DFT results

[transition-state theory on RPBE with PBEsol's prefactor] single adsorbed Al atom on Al(111) surface-alloyed with Cr to 25% of the top layer (remark: not checked against measurements; the added element's arrangement is assumed): site-to-site jump frequency per path along the easiest direction at 25 °C = 5.1e+09 s⁻¹, site-to-site jump frequency per path along the easiest direction at 100 °C = 1.4e+10 s⁻¹
[transition-state theory on r²SCAN+rVV10] Al/Au(111) (single adatom, 3% biaxial compression) (remark: not checked against measurements): site-to-site jump frequency per path along the easiest direction at 25 °C = 6.8e+10 s⁻¹, site-to-site jump frequency per path along the easiest direction at 100 °C = 1.5e+11 s⁻¹
[transition-state theory on r²SCAN+rVV10] individual Sb atom on the (211) surface of Mo (remark: this method missed its lab check on barriers; the slab's magnetism may be an artefact): site-to-site jump frequency per path along the easiest direction at 25 °C = 2100 s⁻¹, site-to-site jump frequency per path along the easiest direction at 100 °C = 130000 s⁻¹, site-to-site jump frequency per path along the easiest direction at 250 °C = 1.4e+07 s⁻¹, site-to-site jump frequency per path along the easiest direction at 400 °C = 2e+08 s⁻¹
[transition-state theory on r²SCAN+rVV10 with PBEsol's prefactor] single cobalt adatom on Ta(110) whose surface layer is a quarter Cr (remark: not checked against measurements; functionals disagree on its spin; the added element's arrangement is assumed): site-to-site jump frequency per path along the easiest direction at 25 °C = 1.3 s⁻¹, site-to-site jump frequency per path along the easiest direction at 100 °C = 400 s⁻¹, site-to-site jump frequency per path along the easiest direction at 250 °C = 260000 s⁻¹, site-to-site jump frequency per path along the easiest direction at 400 °C = 9.5e+06 s⁻¹
[transition-state theory on RPBE with r²SCAN+rVV10's prefactor] a single Ru adatom on Ag(111) under 1.5% of biaxial tension (remark: not checked against measurements; only a scale, as the barrier is under 3 kT): site-to-site jump frequency per path along the easiest direction at 25 °C = 8e+11 s⁻¹, site-to-site jump frequency per path along the easiest direction at 100 °C = 9.3e+11 s⁻¹, site-to-site jump frequency per path along the easiest direction at 250 °C = 1.1e+12 s⁻¹, site-to-site jump frequency per path along the easiest direction at 400 °C = 1.2e+12 s⁻¹
[transition-state theory on PBEsol] individual Ni atom on the (10-10) surface of Ru (remark: the same calculation in r2SCAN+rVV10 missed its lab check on barriers): site-to-site jump frequency per path along the easiest direction at 25 °C = 2e+06 s⁻¹, site-to-site jump frequency per path along the easiest direction at 100 °C = 3.7e+07 s⁻¹, site-to-site jump frequency per path along the easiest direction at 250 °C = 1.1e+09 s⁻¹, site-to-site jump frequency per path along the easiest direction at 400 °C = 6.8e+09 s⁻¹
[transition-state theory on r²SCAN+rVV10] individual Al atom on the (100) surface of Rh (remark: this method missed its lab check on barriers; the program warned about an electronic state): site-to-site jump frequency per path along the easiest direction at 25 °C = 3.1e-05 s⁻¹, site-to-site jump frequency per path along the easiest direction at 100 °C = 0.098 s⁻¹, site-to-site jump frequency per path along the easiest direction at 250 °C = 940 s⁻¹, site-to-site jump frequency per path along the easiest direction at 400 °C = 150000 s⁻¹
[transition-state theory on PBEsol] a single Mo adatom on W(110) with Ge in a quarter of its top layer (remark: not checked against measurements; the adatom is metastable, as it's lower once it enters or rearranges the surface; the added element's arrangement is assumed; the prefactor is assumed, and may be tenfold off): site-to-site jump frequency per path along the easiest direction at 25 °C = 0.0046 s⁻¹, site-to-site jump frequency per path along the easiest direction at 100 °C = 6.4 s⁻¹, site-to-site jump frequency per path along the easiest direction at 250 °C = 26000 s⁻¹, site-to-site jump frequency per path along the easiest direction at 400 °C = 2.8e+06 s⁻¹
[transition-state theory on r²SCAN+rVV10] a single Pd adatom on TiN(111), with a full layer of O in the places of the next N (remark: this method missed its lab check on barriers; an idealized termination): site-to-site jump frequency per path along the easiest direction at 25 °C = 6.8e+09 s⁻¹, site-to-site jump frequency per path along the easiest direction at 100 °C = 1.8e+10 s⁻¹